Calculated properties

| compound | space group | system | functional | mean bond length at the Nb site for 14-fold coordination [Å] |
|---|---|---|---|---|
| Ti6NbMoCu4 | Pmmm | 1 + 1 superlattice | DFT-PBEsol | 2.887 |
| orthorhombic ordered Ta$_{0.5}$Nb$_{0.5}$Pd | Pmma, #51 | periodic 1/1 multilayer | DFT-r2SCAN | 2.980 |
| orthorhombic TiNbMoCu | Pmmm, #47 | periodic 1/1 multilayer | DFT-r2SCAN | 2.924 |